Computed values

sodium indium sulfide NaInS2 (R-3m), (11-20) surface plane, film thickness 5.7 Å by HSE06@PBE -> VBM depth below vacuum 5.6 eV